Relaxed structures from a DFT study of interstitial Zn at the P core of the Lomer edge dislocation in GaP (F-43m)

They can include metastable forms and reference structures, such as a clean host or a free molecule. Learned potentials proposed many of the starting structures, and made any amorphous part.

The defect in the dipole's cell (Ga280P280Zn, charge +2), relaxed in r2SCAN:
561
Lattice="19.1433 -19.3605 -1.9294 19.1434 19.3605 1.9258 0 0 15.4207" pbc="T T T"
Ga 19.184 -17.268 0.007
P 17.369 -15.857 -0.001
P 21.195 -15.911 0
Ga 19.653 -11.766 -0.001
Ga 23.486 -11.805 -0.002
Ga 15.906 -11.663 -0.001
Ga 12.144 -11.502 -0.001
P 25.485 -10.46 -0.003
P 21.589 -10.388 -0.002
P 10.205 -10.253 -0.001
P 14.074 -10.257 -0.001
P 17.818 -10.334 -0.002
Ga 8.299 -6.415 -0.001
Ga 12.119 -6.412 -0.001
Ga 15.869 -6.309 -0.001
Ga 19.585 -6.222 -0.002
Ga 23.435 -6.214 -0.003
Ga 31.192 -6.206 -0.003
Ga 27.343 -6.144 -0.003
P 10.207 -5.157 -0.001
P 6.463 -5.02 -0.001
P 13.954 -5.023 -0.001
P 17.654 -4.84 -0.002
P 21.462 -4.828 -0.002
P 25.34 -4.773 -0.003
P 33.322 -4.788 -0.003
P 29.318 -4.653 -0.003
Ga 9.003 -1.188 -0.001
Ga 11.423 -1.191 -0.001
Ga 5.342 -0.788 0
Ga 15.091 -0.793 -0.002
Ga 1.504 -0.693 0
Ga 18.943 -0.717 -0.002
Ga 22.825 -0.672 -0.002
Ga 26.771 -0.572 -0.003
Ga 31.91 -0.559 -0.003
Ga 35.91 -0.547 -0.003
P 18.816 -18.632 1.93
Ga 17.584 -14.494 1.929
Ga 21.399 -14.542 1.929
P 23.406 -13.2 1.926
P 19.544 -13.135 1.926
P 15.835 -12.989 1.927
Ga 29.322 -9.055 1.928
Ga 10.208 -8.963 1.927
Ga 14.066 -8.964 1.926
Ga 17.819 -8.994 1.926
Ga 21.59 -8.998 1.926
Ga 25.468 -9.033 1.926
P 8.273 -7.703 1.927
P 12.14 -7.702 1.926
P 15.944 -7.623 1.926
P 19.685 -7.59 1.926
P 23.523 -7.615 1.925
P 27.404 -7.571 1.927
Ga 10.21 -3.88 1.927
Ga 6.588 -3.717 1.929
Ga 13.838 -3.716 1.927
Ga 17.462 -3.484 1.926
Ga 21.277 -3.455 1.926
Ga 25.204 -3.378 1.927
Ga 29.294 -3.229 1.935
P 8.455 -2.424 1.927
P 11.965 -2.427 1.927
P 4.931 -2.123 1.928
P 15.496 -2.128 1.926
P 19.281 -2.066 1.926
P 23.137 -2.034 1.926
P 35.557 -2.007 1.941
P 27.134 -1.928 1.926
P 31.504 -1.902 1.928
Ga 7.865 1.833 1.928
Ga 12.558 1.827 1.927
Ga 3.897 2.021 1.931
Ga 16.529 2.008 1.926
Ga 20.388 2.055 1.926
Ga 24.174 2.117 1.926
Ga 34.532 2.144 1.929
Ga 27.699 2.575 1.925
Ga 30.999 2.583 1.927
P 10.205 2.982 1.927
P 5.993 3.331 1.927
P 14.425 3.328 1.926
P 18.374 3.437 1.926
P 22.192 3.488 1.926
P 25.756 3.769 1.925
P 32.94 3.78 1.926
P 29.347 4.123 1.925
Ga 8.256 7.407 1.927
Ga 12.135 7.4 1.926
Ga 16.064 7.54 1.926
Ga 19.909 7.577 1.926
Ga 23.654 7.686 1.925
Ga 27.413 7.855 1.925
P 10.199 8.873 1.927
P 14.061 8.892 1.926
P 17.965 8.961 1.926
P 21.738 9.02 1.925
P 25.48 9.1 1.925
Ga 16.101 13.034 1.926
Ga 23.702 13.043 1.925
Ga 20.064 13.069 1.926
P 18.14 14.526 1.926
P 21.915 14.531 1.926
Zn 16.223 15.935 1.926
Ga 33.35 -3.382 2.004
P 34.045 0.795 3.848
Ga 19.182 -17.279 3.866
P 17.369 -15.861 3.854
P 21.193 -15.914 3.854
Ga 19.653 -11.766 3.854
Ga 23.487 -11.804 3.854
Ga 15.906 -11.663 3.854
Ga 12.145 -11.502 3.855
P 25.486 -10.46 3.854
P 21.59 -10.387 3.853
P 10.205 -10.253 3.854
P 14.075 -10.258 3.854
P 17.818 -10.334 3.854
Ga 8.3 -6.414 3.855
Ga 12.12 -6.412 3.854
Ga 15.869 -6.309 3.854
Ga 19.586 -6.221 3.853
Ga 23.438 -6.212 3.853
Ga 27.356 -6.136 3.856
Ga 31.287 -6.136 3.866
P 10.208 -5.158 3.854
P 6.464 -5.023 3.856
P 13.954 -5.023 3.854
P 17.654 -4.84 3.853
P 21.463 -4.828 3.853
P 25.344 -4.774 3.854
P 33.334 -4.793 3.884
P 29.332 -4.659 3.858
Ga 9.003 -1.188 3.855
Ga 11.423 -1.19 3.855
Ga 5.34 -0.787 3.859
Ga 15.091 -0.793 3.854
Ga 1.5 -0.699 3.874
Ga 18.943 -0.717 3.854
Ga 22.825 -0.672 3.854
Ga 26.772 -0.573 3.857
Ga 31.908 -0.561 3.869
Ga 35.901 -0.593 3.944
P 7.432 0.517 3.855
P 12.99 0.515 3.854
P 3.535 0.673 3.858
P 16.895 0.665 3.853
P 20.769 0.711 3.853
P 24.653 0.782 3.854
P 28.227 1.292 3.853
P 30.468 1.303 3.854
Ga 10.201 4.445 3.855
Ga 6.149 4.714 3.856
Ga 14.262 4.707 3.854
Ga 18.163 4.8 3.854
Ga 21.977 4.847 3.854
Ga 25.659 5.092 3.853
Ga 33.041 5.103 3.854
Ga 29.348 5.371 3.853
P 8.244 5.966 3.855
P 12.164 5.964 3.855
P 16.151 6.153 3.855
P 20.016 6.215 3.854
P 23.721 6.363 3.853
P 27.415 6.572 3.853
P 31.28 6.576 3.852
Ga 14.059 10.307 3.856
Ga 17.969 10.336 3.856
Ga 21.749 10.352 3.856
Ga 25.495 10.391 3.853
P 16.026 11.723 3.881
P 23.613 11.735 3.854
P 12.127 11.781 3.87
P 19.869 11.761 3.867
Ga 18.358 15.931 3.928
Ga 22.12 15.877 3.865
P 20.313 17.32 3.859
P 18.8 -18.642 5.781
Ga 17.585 -14.495 5.781
Ga 21.399 -14.543 5.781
P 23.407 -13.2 5.781
P 19.544 -13.135 5.781
P 15.835 -12.99 5.781
Ga 10.208 -8.962 5.782
Ga 14.066 -8.964 5.781
Ga 17.82 -8.993 5.781
Ga 21.591 -8.997 5.781
Ga 25.473 -9.029 5.781
Ga 29.335 -9.042 5.783
P 8.274 -7.703 5.782
P 12.14 -7.702 5.781
P 15.945 -7.623 5.781
P 19.686 -7.59 5.781
P 23.524 -7.614 5.781
P 27.408 -7.568 5.782
Ga 10.21 -3.879 5.782
Ga 6.586 -3.716 5.783
Ga 13.839 -3.716 5.782
Ga 17.463 -3.484 5.781
Ga 21.279 -3.454 5.781
Ga 25.21 -3.375 5.781
Ga 33.465 -3.359 5.794
Ga 29.324 -3.222 5.785
P 8.455 -2.425 5.782
P 11.965 -2.427 5.782
P 4.928 -2.125 5.784
P 15.496 -2.128 5.781
P 19.282 -2.066 5.781
P 23.139 -2.034 5.781
P 35.567 -2.038 5.789
P 27.142 -1.929 5.781
P 31.541 -1.924 5.784
Ga 7.865 1.833 5.783
Ga 12.558 1.827 5.782
Ga 3.897 2.021 5.787
Ga 16.529 2.008 5.781
Ga 20.388 2.055 5.781
Ga 24.173 2.117 5.781
Ga 34.532 2.136 5.786
Ga 27.698 2.576 5.781
Ga 30.998 2.582 5.783
P 10.206 2.982 5.782
P 5.994 3.331 5.783
P 14.425 3.328 5.782
P 18.374 3.437 5.782
P 22.192 3.489 5.781
P 25.755 3.77 5.78
P 32.942 3.775 5.779
P 29.347 4.123 5.78
Ga 8.258 7.409 5.783
Ga 12.138 7.404 5.783
Ga 16.065 7.545 5.782
Ga 19.907 7.579 5.782
Ga 23.654 7.686 5.781
Ga 27.413 7.855 5.78
P 10.2 8.874 5.786
P 14.061 8.896 5.787
P 17.967 8.964 5.787
P 21.738 9.019 5.783
P 25.48 9.099 5.781
Ga 23.698 13.047 5.783
Ga 16.112 13.147 5.793
Ga 19.986 13.137 5.792
P 18.096 14.526 5.801
P 21.91 14.522 5.786
Ga 19.182 -17.279 7.696
P 17.369 -15.861 7.708
P 21.193 -15.914 7.707
Ga 19.653 -11.766 7.708
Ga 23.488 -11.803 7.707
Ga 15.906 -11.663 7.708
Ga 12.145 -11.502 7.708
P 25.487 -10.459 7.708
P 21.59 -10.387 7.708
P 10.206 -10.253 7.709
P 14.075 -10.258 7.709
P 17.818 -10.334 7.709
Ga 8.3 -6.414 7.71
Ga 12.12 -6.412 7.709
Ga 15.87 -6.309 7.709
Ga 19.587 -6.221 7.708
Ga 23.44 -6.211 7.708
Ga 27.363 -6.131 7.708
Ga 31.308 -6.125 7.707
P 10.208 -5.158 7.709
P 6.463 -5.023 7.71
P 13.954 -5.023 7.709
P 17.655 -4.84 7.708
P 21.464 -4.828 7.708
P 25.347 -4.773 7.708
P 33.345 -4.771 7.707
P 29.34 -4.657 7.707
Ga 9.002 -1.188 7.709
Ga 11.422 -1.19 7.71
Ga 5.338 -0.786 7.71
Ga 15.091 -0.793 7.709
Ga 1.488 -0.702 7.71
Ga 18.943 -0.717 7.708
Ga 22.826 -0.672 7.708
Ga 26.774 -0.573 7.708
Ga 31.917 -0.563 7.707
Ga 35.885 -0.647 7.707
P 7.431 0.517 7.71
P 12.99 0.515 7.709
P 3.53 0.669 7.71
P 16.895 0.665 7.708
P 20.769 0.711 7.708
P 24.654 0.783 7.708
P 34.05 0.789 7.707
P 28.228 1.293 7.707
P 30.468 1.299 7.707
Ga 10.203 4.446 7.71
Ga 6.15 4.715 7.71
Ga 14.263 4.709 7.71
Ga 18.162 4.802 7.709
Ga 21.977 4.848 7.709
Ga 25.659 5.092 7.708
Ga 33.042 5.1 7.707
Ga 29.348 5.371 7.707
P 8.245 5.967 7.71
P 12.165 5.965 7.711
P 16.151 6.156 7.71
P 20.015 6.216 7.71
P 23.721 6.364 7.708
P 27.415 6.573 7.708
P 31.282 6.573 7.707
Ga 14.067 10.33 7.711
Ga 17.965 10.357 7.711
Ga 21.743 10.359 7.71
Ga 25.494 10.391 7.708
P 16.028 11.745 7.714
P 23.614 11.734 7.709
P 12.132 11.791 7.715
P 19.872 11.767 7.712
Ga 18.295 15.917 7.723
Ga 22.11 15.881 7.714
P 20.288 17.3 7.713
P 18.816 -18.632 9.632
Ga 17.584 -14.494 9.632
Ga 21.399 -14.542 9.632
P 23.406 -13.2 9.634
P 19.544 -13.135 9.635
P 15.835 -12.989 9.636
Ga 10.209 -8.963 9.637
Ga 14.066 -8.964 9.636
Ga 17.82 -8.994 9.636
Ga 21.591 -8.998 9.635
Ga 25.472 -9.029 9.634
Ga 29.335 -9.042 9.632
P 8.274 -7.704 9.637
P 12.14 -7.702 9.637
P 15.945 -7.624 9.636
P 19.686 -7.59 9.636
P 23.524 -7.614 9.635
P 27.408 -7.568 9.633
Ga 10.21 -3.88 9.637
Ga 6.586 -3.716 9.636
Ga 13.839 -3.716 9.637
Ga 17.463 -3.484 9.636
Ga 21.279 -3.454 9.635
Ga 25.21 -3.375 9.634
Ga 33.465 -3.359 9.621
Ga 29.324 -3.222 9.63
P 8.455 -2.425 9.637
P 11.965 -2.428 9.637
P 4.928 -2.125 9.636
P 15.496 -2.128 9.636
P 19.282 -2.066 9.636
P 23.139 -2.034 9.635
P 35.567 -2.038 9.625
P 27.142 -1.929 9.634
P 31.541 -1.924 9.631
Ga 7.866 1.833 9.636
Ga 12.558 1.828 9.637
Ga 3.897 2.021 9.634
Ga 16.529 2.009 9.636
Ga 20.388 2.055 9.636
Ga 24.173 2.117 9.635
Ga 34.532 2.136 9.627
Ga 27.698 2.576 9.634
Ga 30.998 2.582 9.632
P 10.206 2.982 9.637
P 5.994 3.331 9.636
P 14.425 3.328 9.637
P 18.373 3.438 9.636
P 22.192 3.489 9.636
P 25.755 3.77 9.635
P 32.942 3.775 9.636
P 29.347 4.123 9.635
Ga 8.26 7.411 9.637
Ga 12.14 7.409 9.637
Ga 16.065 7.55 9.637
Ga 19.905 7.584 9.636
Ga 23.653 7.688 9.636
Ga 27.412 7.855 9.635
P 10.201 8.876 9.637
P 14.064 8.902 9.637
P 17.965 8.969 9.637
P 21.739 9.021 9.636
P 25.48 9.099 9.636
Ga 23.696 13.049 9.636
Ga 19.978 13.138 9.636
Ga 16.111 13.155 9.637
P 18.097 14.531 9.636
P 21.908 14.52 9.636
Ga 31.287 -6.136 11.548
P 33.334 -4.793 11.531
Ga 1.5 -0.699 11.546
Ga 31.908 -0.561 11.546
Ga 35.901 -0.593 11.47
Ga 19.184 -17.268 11.555
P 17.369 -15.857 11.563
P 21.195 -15.911 11.561
Ga 19.653 -11.766 11.563
Ga 23.486 -11.805 11.562
Ga 15.906 -11.663 11.564
Ga 12.144 -11.502 11.564
P 25.486 -10.46 11.562
P 21.59 -10.388 11.562
P 10.205 -10.253 11.564
P 14.075 -10.258 11.564
P 17.818 -10.334 11.564
Ga 8.3 -6.415 11.564
Ga 12.12 -6.412 11.564
Ga 15.869 -6.309 11.564
Ga 19.586 -6.222 11.563
Ga 23.438 -6.212 11.562
Ga 27.356 -6.136 11.559
P 10.208 -5.158 11.564
P 6.464 -5.023 11.564
P 13.954 -5.023 11.564
P 17.654 -4.84 11.563
P 21.463 -4.828 11.563
P 25.344 -4.774 11.561
P 29.332 -4.659 11.557
Ga 9.003 -1.188 11.563
Ga 11.423 -1.19 11.564
Ga 5.34 -0.787 11.561
Ga 15.091 -0.793 11.564
Ga 18.943 -0.717 11.563
Ga 22.825 -0.672 11.562
Ga 26.772 -0.573 11.559
P 7.432 0.517 11.564
P 12.99 0.515 11.564
P 3.535 0.672 11.562
P 16.895 0.665 11.563
P 20.769 0.711 11.563
P 24.654 0.782 11.563
P 34.045 0.795 11.566
P 28.227 1.293 11.562
P 30.468 1.303 11.561
Ga 10.203 4.446 11.564
Ga 6.149 4.715 11.564
Ga 14.262 4.709 11.564
Ga 18.162 4.802 11.563
Ga 21.977 4.848 11.563
Ga 25.659 5.092 11.563
Ga 33.041 5.103 11.561
Ga 29.348 5.371 11.562
P 8.244 5.967 11.564
P 12.165 5.965 11.563
P 16.151 6.156 11.563
P 20.015 6.216 11.562
P 23.721 6.364 11.563
P 27.415 6.573 11.563
P 31.28 6.575 11.562
Ga 14.067 10.33 11.563
Ga 17.965 10.357 11.562
Ga 21.743 10.359 11.562
Ga 25.494 10.391 11.563
P 16.028 11.745 11.56
P 23.614 11.734 11.562
P 12.131 11.791 11.558
P 19.872 11.767 11.561
Ga 18.295 15.917 11.55
Ga 22.11 15.881 11.558
P 20.288 17.3 11.559
Ga 33.35 -3.382 13.411
P 18.83 -18.617 13.491
Ga 17.585 -14.492 13.491
Ga 21.398 -14.543 13.491
P 23.406 -13.2 13.49
P 19.544 -13.135 13.491
P 15.834 -12.989 13.492
Ga 29.322 -9.055 13.487
Ga 10.208 -8.962 13.492
Ga 14.066 -8.964 13.492
Ga 17.819 -8.994 13.491
Ga 21.59 -8.999 13.49
Ga 25.468 -9.033 13.489
P 8.273 -7.703 13.492
P 12.14 -7.702 13.492
P 15.944 -7.624 13.492
P 19.686 -7.59 13.491
P 23.523 -7.615 13.49
P 27.404 -7.571 13.488
Ga 10.21 -3.88 13.492
Ga 6.588 -3.717 13.49
Ga 13.838 -3.716 13.492
Ga 17.462 -3.484 13.491
Ga 21.277 -3.455 13.49
Ga 25.204 -3.378 13.488
Ga 29.294 -3.229 13.479
P 8.455 -2.424 13.492
P 11.965 -2.428 13.492
P 4.931 -2.124 13.492
P 15.496 -2.128 13.491
P 19.281 -2.066 13.491
P 23.137 -2.034 13.49
P 35.558 -2.007 13.473
P 27.134 -1.928 13.489
P 31.503 -1.902 13.487
Ga 7.865 1.833 13.492
Ga 12.558 1.827 13.492
Ga 3.897 2.021 13.489
Ga 16.529 2.008 13.491
Ga 20.388 2.055 13.491
Ga 24.173 2.117 13.49
Ga 34.532 2.144 13.485
Ga 27.699 2.575 13.49
Ga 30.998 2.583 13.488
P 10.206 2.982 13.492
P 5.993 3.331 13.492
P 14.425 3.328 13.491
P 18.374 3.437 13.491
P 22.192 3.488 13.491
P 25.756 3.769 13.491
P 32.94 3.78 13.489
P 29.347 4.123 13.49
Ga 8.257 7.408 13.491
Ga 12.137 7.404 13.49
Ga 16.065 7.545 13.491
Ga 19.907 7.579 13.49
Ga 23.654 7.686 13.491
Ga 27.413 7.855 13.49
P 10.2 8.874 13.488
P 14.061 8.896 13.486
P 17.966 8.964 13.486
P 21.738 9.02 13.488
P 25.48 9.099 13.491
Ga 23.698 13.047 13.488
Ga 16.112 13.147 13.48
Ga 19.986 13.137 13.48
P 18.096 14.527 13.472
P 21.91 14.522 13.486
Ga 18.357 15.931 15.345
P 7.432 0.517 15.42
P 12.99 0.515 15.419
P 3.537 0.674 15.421
P 16.895 0.665 15.419
P 20.769 0.71 15.418
P 24.653 0.782 15.419
P 34.033 0.808 15.417
P 28.227 1.292 15.418
P 30.468 1.304 15.418
Ga 10.201 4.444 15.419
Ga 6.148 4.714 15.42
Ga 14.262 4.707 15.419
Ga 18.163 4.8 15.419
Ga 21.977 4.847 15.419
Ga 25.659 5.091 15.418
Ga 33.041 5.103 15.418
Ga 29.349 5.371 15.418
P 8.243 5.966 15.419
P 12.164 5.963 15.418
P 16.151 6.153 15.418
P 20.016 6.215 15.418
P 23.721 6.363 15.418
P 27.415 6.573 15.418
P 31.28 6.575 15.418
Ga 14.059 10.307 15.418
Ga 17.969 10.336 15.417
Ga 21.749 10.352 15.416
Ga 25.495 10.39 15.418
P 16.026 11.723 15.392
P 23.613 11.735 15.417
P 12.127 11.781 15.403
P 19.869 11.761 15.405
Ga 22.12 15.877 15.407
P 20.313 17.32 15.414
